Simulation summary

Compound	System	Method	Remark	Si(attacked)–O(leaving) distance [Å]	Separation between the Si under attack and the incoming molecule's F [Å]	r(F_mol···H_transferred) [Å]	Distance between the leaving O and the transferred H [Å]
a-La2Si2O7	reaction Si-O + HF → Si-F + H-O of one molecule with one Si-O bond, 1.63 Å Si–O bond, the one site taken for a low TS, attacked Si neighbours 4 O, leaving O neighbours 1 Si and 2 La, 94° and 133° to the bond, FS	r2SCAN+rVV10	a learned potential made the glass; other bonds change too; the molecule splits at another bond first; the attacked bond doesn't fully break	1.73	1.82	2.17	0.98